Computed values

monoclinic SrV₃O₈ (C2/m), (110) face, film thickness 9.3 Å by HSE → computed band gap 2.6 eV
tetragonal AgCu₂Al₂ (P4/mbm), (100) face, film thickness 10.7 Å by HSE → computed band gap 0.0 eV
wurtzite magnesium sulfide (P6₃mc), (11-20) face, film thickness 10.1 Å by TASK → computed band gap 5.8 eV
KOsF6 (R-3m) by GGA-PBEsol → computed band gap 1.1 eV
monoclinic LaY₅PSb₅ (Cm) by HSE → computed band gap 0.0 eV
tetragonal CeRu₂P₂ (I4/mmm), (100) face, film thickness 4.0 Å by HSE → computed band gap 0.0 eV
cubic LaYRhCu (F-43m), (110) face, film thickness 9.9 Å by HSE → computed band gap 0.0 eV
tetragonal Rb₂N₃I (P4/mbm), (100) face, film thickness 9.3 Å by HISS → computed band gap 5.2 eV
Mg4NbPd5 (P4/mmm), (101) surface, 8.7 Å film by HSE → computed band gap 0.0 eV
trigonal In₂GaNSb₂ (P3m1) by HSE → computed band gap 0.0 eV
Ba₂MgAu, (110)-cut slab, ~8 Å thick, indexed on the ordered crystal's axes, outermost Au replaced by Ag by HSE → computed band gap 0.0 eV
orthorhombic Hf₃SiC (Cmcm), (110) face, film thickness 13.0 Å by HSE → computed band gap 0.0 eV
L21 HfPd₂Sn, (110) face, film thickness 4.6 Å by r²SCAN → computed band gap 0.0 eV
tetragonal Au₈Cu (I4/mmm), (001) face, film thickness 3.9 Å by HSE → computed band gap 0.0 eV
monoclinic Y₄Ni₄Ga (C2/m) by r²SCAN+rVV10 → computed band gap 0.0 eV
orthorhombic ScZr₂Bi (Cmcm), (110) face, film thickness 8.3 Å by HSE → computed band gap 0.0 eV
cubic VMn₂Ga (Fm-3m) by PBEsol+DMFT → computed band gap 0.0 eV
trigonal Pb₇Sn₂ (P-31m) by vdW-DF-cx → computed band gap 0.0 eV
monoclinic HfSn₄SSe₉ (Cm) by EV93 → computed band gap 0.6 eV
Ti4NbGa3 (I4/mcm), (101) surface, 6.7 Å film by GGA-PBEsol → computed band gap 0.0 eV
hexagonal BaPdO₃ (P6₃mc), (10-10) face, film thickness 4.9 Å by r²SCAN+D3(BJ) → computed band gap 1.6 eV
Zr2PtGe, (010) film, about 8 Å thick (on the ordered crystal's own axes), with Ag for the outermost Pt by HISS → computed band gap 0.0 eV
hexagonal RuZn₂Si (P6₃/mmc), (10-10) face, film thickness 3.4 Å by r²SCAN+SOC → computed band gap 0.0 eV
monoclinic ordered Hf₀.₅Zr₀.₅I₂Cl (C2) by rev-vdW-DF2 → computed band gap 0.0 eV
Cs3K2AuAs2, (11-20) film, about 9 Å thick (on the ordered crystal's own axes) by HISS+SOC → computed band gap 0.6 eV
monoclinic VSn₂O₆ (C2/m) by GW (G₀W₀@r²SCAN) → computed band gap 1.9 eV
monoclinic Pd₂AuAg₂In₂ (C2/m), (100) face, film thickness 13.7 Å by r²SCAN → computed band gap 0.0 eV
monoclinic Ca₂Rh₂Sb (C2/c), (010) face, film thickness 11.3 Å by HISS → computed band gap 0.0 eV
orthorhombic Rb₂Hg₄ScAlTe₈ (P222) by DD-RSH-CAM → computed band gap 2.2 eV
hexagonal triiron silicide (Fe₃Si) (P6₃/mmc), (0001) face, film thickness 6.1 Å by v2-sregTM → computed band gap 0.0 eV; vs observed: bulk Fe3Si (Fm-3m): band gap = 0 eV (metallic, no gap)
hexagonal Zr₂CoGa₃ (P6₃/mmc) by HSE → computed band gap 0.0 eV
Sr2Cu2OSeF2 (P4mm) by DSH → computed band gap 2.2 eV